1. TiF3 adsorbate on Al3Ti(110), Al-terminated: rev-vdW-DF2 (remark: this method missed its lab check) adsorption energy (negative if bound) -2.49 eV, formation energy (against Ti(s), HF(g) and H2(g)) -5.69 eV
2. amorphous In-Ga-Zn oxide (In:Ga:Zn = 1:1:4), Zn atom (neighbours O at 2.02, 2.03, 2.03 and 2.07 Å; nearest metal Zn at 2.88 Å; 1.96 Å from the defect) at an O vacancy (charge +1; the missing O was bonded to 1 Ga and 2 Zn; nearest metals Ga at 1.8 Å, Zn at 2.0 Å, Zn at 2.3 Å, Zn at 3.1 Å and Zn at 3.1 Å): DFT (r2SCAN) (remark: a learned potential made the glass; this form is never the stable one in HSE06) net s spin on the atom (in its PAW sphere) 0.005 electrons, net p spin on the atom (in its PAW sphere) 0.009 electrons, net d spin on the atom (in its PAW sphere) 0.014 electrons
3. CHCHO/Ru(10-15): rev-vdW-DF2 shortest bond from adsorbate C to surface Ru 2.08 Å, shortest bond from adsorbate O to surface Ru 2.06 Å, C-H bond length within the adsorbate 1.10 Å, C-C bond length within the adsorbate 1.41 Å, C-O bond length within the adsorbate 1.35 Å
4. gaseous Zn(NCO), name: (isocyanato)zinc: CCSD(T)//ωB97X-D3(BJ) (remark: not checked against measurements) vertical ionization energy 9.15 eV, adiabatic ionization energy 8.87 eV, vertical electron affinity 2.02 eV, adiabatic electron affinity 2.28 eV, anion vertical detachment energy 2.84 eV
5. a-SiO2 (1 OH per 6 Si, Si36O75H6 supercell), one HF molecule: r2SCAN on r2SCAN+rVV10 geometries (remark: not checked against measurements; the glass is a bond-switching model; in some cells a lower path may be missing) barrier to permeation (highest point of the easiest path through the glass, relative to the free gas, median over 5 cells) 0.10 eV, barrier to diffusion (highest point of the easiest path through the glass, relative to the lowest site, median over 5 cells) 0.63 eV
6. polar orthorhombic (Pca21) Hf0.5Zr0.5O2 with Lu on 6.25% of the cation sites and compensating vacancies on 1.56% of the O sites, (001) film at 0% biaxial strain, one quasi-random Hf15Zr15Lu2O63 cell, single domain, axis 1 the long one and 3 along the polarization as counted from fluorite: DFT (r2SCAN) (remark: not checked against measurements) piezoelectric constant d33,f of a clamped film (along its normal) -3.07 pm/V
7. wurtzite GaN with Lu on 16.7% of the cation sites, (0001) film at 0% biaxial strain, one quasi-random Ga40Lu8N48 cell, single domain: DFT-PBEsol (remark: the same calculation in r2SCAN+rVV10 missed its lab check) piezoelectric constant d33,f of a clamped film (along its normal) 4.32 pm/V
8. Al,Ga-codoped m-ZrO2 (P21/c), 6.25% Al and 6.25% Ga per cation site, compensating V_O on 3.12% of O sites, fully relaxed, single Zr28Al2Ga2O62 SQS: r2SCAN+rVV10 (remark: not checked against measurements; the polar phase is strongly distorted) energy relative to the polar Pca21 phase -29.7 meV per formula unit
9. an adlayer of atomic N on Si-terminated CoSi2(111), 1.12 nm² cell: rev-vdW-DF2 (remark: the surface itself rearranges; at best metastable in rev-vdW-DF2; may be far too high, as forms that rebuild the surface were set aside) work function (11.7 per nm²) 5.16 eV, mean Bader charge per adsorbate (11.7 per nm²) -2.02 e, work function (14.3 per nm²) 4.89 eV, mean Bader charge per adsorbate (14.3 per nm²) -2.01 e
10. 180° (100) wall between ferroelectric domains of Pca21 orthorhombic HfO2, with the tetragonal pattern reversed and the polar layers in register, strained across the polar axis by +1.5% along a and 0% along b: DFT (r2SCAN) (remark: not checked against measurements) wall energy 322.7 mJ/m², barrier for the whole wall to move one step (with oxygen crossing the cation plane) 27.1 mJ/m², change in polarization across the wall (with oxygen crossing the cation plane) 142.1 μC/cm²
11. p(2×2) asymmetric-dimer reconstruction of clean Si(100), C atom (bonded to H, 2 C and Zr; one of 5 alike) of intact adsorbed ZrCp(NMe2)3, surface coverage 0.85 nm⁻²: r2SCAN ΔSCF on r2SCAN+rVV10 geometries (remark: not checked against measurements; partly dissociated, with a bond stretched by over 18%; less sure, as electrons probably drifted into a level that the hole pulls down) core-level C 1s binding-energy shift (relative to C bonded to H, 2 C and Zr in gaseous ZrCp(NMe2)3) 0.50 eV, final-state (screening) part of the C 1s shift (relative to C bonded to H, 2 C and Zr in gaseous ZrCp(NMe2)3) -1.44 eV
12. an isolated pair of neutral Rb and Cs atoms, lowest electronic state found, head-on collision, by centre-of-mass energy: scalar-relativistic MP2 (remark: not checked against measurements) distance of closest approach (at 1 eV) 2.828 Å, distance of closest approach (at 3 eV) 2.458 Å, distance of closest approach (at 10 eV) 2.054 Å, distance of closest approach (at 30 eV) 1.688 Å, distance of closest approach (at 100 eV) 1.299 Å, distance of closest approach (at 300 eV) 0.976 Å
13. gaseous Si(O)H2⁻, doublet, anion of: dihydridooxosilicon: ωB97X-D3(BJ) Hirshfeld charge on the Si atom -0.08 e, Hirshfeld charge on the O atom -0.62 e, Hirshfeld charge on each H atom -0.15 e, Hirshfeld spin population on the Si atom 0.69, Hirshfeld spin population on the O atom 0.18, Hirshfeld spin population on each H atom 0.06
14. gallium zinc oxide (amorphous, 5 Ga per 1 Zn), O atom (bonded to 3 Ga and 1 Zn; to 3 Ga without the defect; 2.60 Å from the defect) at an O vacancy holding two H (charge +2; as one H on metal and a hydroxyl; the missing O was bonded to 2 Ga and 2 Zn; nearest metals Ga at 1.8 Å, Zn at 2.2 Å, Ga at 2.3 Å, Zn at 2.5 Å and Ga at 3.2 Å): HSE06 on r2SCAN geometries (remark: such values missed their lab check; a learned potential made the glass; the sign means little, as η is near 1) quadrupole coupling C_Q of ¹⁷O 2.37 MHz
15. dissociation of adsorbed Al(C2H5)2(CH3O) into adsorbed Al(C2H5)2 and CH3O on the Al-terminated Al3Ta(110) surface: r2SCAN+rVV10//rev-vdW-DF2 (remark: this method puts whole depositions too far uphill) reaction energy (each species adsorbed separately) 0.68 eV
16. amorphous In-Ga-Zn oxide (In:Ga:Zn = 1:3:2), Ga atom (bonded to 4 O; 3.81 Å from the defect) at an O vacancy (charge 0; the missing O was bonded to 2 In, 1 Ga and 1 Zn; nearest metals In at 1.8 Å, In at 1.9 Å, Ga at 2.2 Å, Zn at 2.5 Å and Ga at 3.6 Å): LAK on r2SCAN geometries (remark: such values missed their lab check; a learned potential made the glass) quadrupole coupling C_Q of ⁷¹Ga 9.5 MHz
17. Cu at the Σ = 9 (221)[1-10] symmetric tilt grain boundary in fcc Al, solute in interstitial positions, 1.04 per nm² of boundary area: DFT (r2SCAN) shortest Cu-Al distance 2.37 Å, expansion normal to the boundary, relative to the clean one 0.09 Å
18. indium zinc oxide (amorphous, 1 In per 3 Zn), O vacancy (charge +1; the missing O was bonded to 2 In and 2 Zn; nearest metals In at 1.8 Å, In at 2.3 Å, Zn at 2.5 Å, Zn at 2.9 Å and Zn at 2.9 Å): hybrid DFT (HSE06) (remark: not checked against measurements; a learned potential made the glass; it may ionize in a larger cell) energy relative to the mean of the two neighbouring charge states (positive if this form is never stable) 0.69 eV
19. amorphous silicon oxycarbide with 9% C and no H (modelled as Si42C10O64), reaction Si-O + NH3 → Si-NH2 + H-O of one molecule with one Si-O bond, at one 1.67 Å bond picked for a low transition state, with the attacked Si bonded to 4 O, and the leaving O to 2 Si at an angle of 158° to the bond: transition-state theory on r2SCAN+rVV10 (remark: not checked against measurements; the glass is a bond-switching model; other bonds change too; may be several orders of magnitude too high; no tunnelling or back reaction) log10 of the rate per bond in s⁻¹ (in equilibrium with the gas at 1 bar, 25 °C) 0.6
20. clean W(110), reaction [C5H7O2]* + Mo(NtBu)2(NMe2)2 → NMe2* + [C5H7O2]Mo(NtBu)2(NMe2)* (Mo(NtBu)2(NMe2)2 = bis(tert-butylimido)bis(dimethylamido)molybdenum) at a full inhibitor layer of acetylacetone (enol) (bound by Hacac → C5H7O2* + ½ H2; 2.7 per nm²), 1.48 nm² surface unit cell, gas-phase pressure of 10 Pa: transition-state theory on r2SCAN+rVV10 (remark: not checked against measurements; a higher saddle may lie on the way; the product can fall back, so it assumes a further step that takes 1 s; with estimated vibrations) log10 of the net rate per site in s⁻¹, ignoring competing reactions (150 °C) -42.3, log10 of the net rate per site in s⁻¹, ignoring competing reactions (250 °C) -36.1, log10 of the net rate per site in s⁻¹, ignoring competing reactions (350 °C) -33.4
21. wurtzite GaN with Mg on 16.7% of the cation sites and Ta on 8.33% of the cation sites, stress-free, one quasi-random Ga36Mg8Ta4N48 cell: DFT (LDA) (remark: not checked against measurements) lattice constant a 3.207 Å, lattice constant c 5.167 Å
22. 3-layer WSe2 slab with the stacking sequence AbA-BaB-AbA, anion positions in capital letters, lowest atomic plane first: DFT (LDA) (remark: not checked against measurements) spacing between the facing atomic planes of layers 1 and 2 (from the bottom) 3.069 Å, spacing between the facing atomic planes of layers 2 and 3 (from the bottom) 3.069 Å
23. Mg-doped wurtzite ZnO with Mg on 16.7% of cation sites, (0001) thin film, in-plane biaxial strain +3%, one Zn40Mg8O48 quasirandom supercell, homogeneous ferroelectric switching along the path through the planar h-BN-like configuration: DFT (LDA) (remark: the same calculation in r2SCAN+rVV10 missed its lab check; real films switch at far lower fields) intrinsic coercive field from the path's steepest slope (forward) 13.4 MV/cm, intrinsic coercive field from the path's steepest slope (backward) 13.4 MV/cm
24. indium gallium oxide (amorphous, 2 In per 1 Ga), O atom (bonded to 3 In at 2.09 to 2.17 Å), no defects, quench #1: DFT (r2SCAN) (remark: such values missed their lab check; a learned potential made the glass) quadrupole coupling C_Q of ¹⁷O 3.80 MHz, field-gradient asymmetry η 0.23
25. the gas-phase dissociative ionization e⁻ + ZrCl2(OH) → ZrCl(OH) + Cl⁺ + 2 e⁻: ωB97M-V//ωB97X-D3(BJ) (remark: not checked against measurements; a ground state's spin is unsure) thermochemical threshold energy at 0 K 18.38 eV
26. H2S-adsorbed slab of hydroxylated tetragonal SrTiO3(001), SrO-ended, with 3.3/nm² OH bridging pairs of Sr and 3.3/nm² lattice OH, molecularly adsorbed at 0.83 per nm²: r2SCAN+rVV10 (remark: the real surface's reconstruction is left out; the surface is metastable, as it has a lower form; at best metastable, as a reacted form is lower in r2SCAN+rVV10) shortest bond from adsorbate S to surface Sr 3.38 Å, shortest hydrogen bond (S-H···O, from the adsorbate's H to the acceptor) 1.63 Å, largest change in S-H bond length on adsorption 0.080 Å
27. Er-doped rocksalt GaN with 25% of the cation sites substituted, fully relaxed, single Ga36Er12N48 SQS: r2SCAN+rVV10 effective coordination number of Ga 4.9, mean bond length of Ga 2.081 Å, effective coordination number of Er 5.7, mean bond length of Er 2.329 Å, effective coordination number of N 4.7, mean bond length of N 2.122 Å
28. AlClF(ads) → AlCl(ads) + F(ads) on RhAl(110) with mixed Al/Rh termination: rev-vdW-DF2 (remark: this method puts whole depositions too far uphill) reaction energy (each species adsorbed separately) 0.66 eV
29. aqueous [Ce(SO4)2(H2O)6]⁻, tricapped trigonal prismatic, doublet, ligand bound by 3 sulfuryl O; ligand, in any protonation state: sulfate: ωB97M-V/SMD//B3LYP-D4 with no outer waters lowest Wiberg bond order from Ce to the ligand's sulfuryl O 0.33, highest Wiberg bond order from Ce to the ligand's sulfuryl O 0.43, lowest Wiberg bond order from Ce to water 0.26, highest Wiberg bond order from Ce to water 0.31
30. gallium nitride, Sc replacing Ga, lowest-energy configuration for each charge state: hybrid DFT (HSE06) (remark: not checked against measurements) change in formation energy at a hydrostatic volume change of -1.5% (charge 0) 106 meV, change in formation energy at a hydrostatic volume change of +1.5% (charge 0) -103 meV, change in formation energy at -2% biaxial strain in the (001) plane (charge 0) 256 meV, change in formation energy at +2% biaxial strain in the (001) plane (charge 0) -275 meV, change in formation energy at -1% strain under uniaxial stress along [100] (charge 0) 44 meV, change in formation energy at +1% strain under uniaxial stress along [100] (charge 0) -48 meV
31. amorphous In-Zn oxide (In:Zn = 1:2), O atom (bonded to 2 In and 2 Zn; 3.67 Å from the defect) at interstitial H (charge +1; as a hydroxyl; nearest metals Zn at 2.5 Å, In at 2.5 Å, In at 2.7 Å, In at 2.7 Å and In at 2.8 Å): HSE06 on r2SCAN geometries (remark: such values missed their lab check; a learned potential made the glass) quadrupole coupling C_Q of ¹⁷O 3.04 MHz
32. molybdenum (Im-3m), freestanding 1.73-nm-thick (100)-oriented thin film, 11 ML, T = 300 K, I ∥ [011]: PBEsol on rescaled r2SCAN geometries (remark: not checked against measurements) ballistic conductance per width 20.5 G₀/nm, ballistic conductance per cross-sectional area 0.924 ×10¹⁵ S/m², ratio to the bulk's ballistic conductance per area 0.748, ratio to the bulk's conductivity (at the same constant relaxation time) 0.420